formula; case; theory; remark; work function [eV]; change in work function from the unmodified surface [eV]
clean Au(100) surface after uptake of 17.8 H atoms/nm²; 1.34 nm² cell; r2SCAN+rVV10; "a rebuilt layer, which a real surface needn't reach; this method missed its lab check on level shifts"; 4.93; -0.19